DFT results

1. K₂GeSeTe [P2₁/m, No. 11]: DFT-PBEsol formation energy -0.74 eV/atom
2. HfNbGaC [P3̄m1, No. 164]: DFT-HSE06 formation energy -0.76 eV/atom
3. Ruddlesden–Popper Cs₃Cd₂Cl₇: r2SCAN+rVV10 formation energy -1.95 eV/atom
4. Hf₃Cu [P4/mmm, No. 123]: PET-OMat-S (machine-learned potential) formation energy -0.10 eV/atom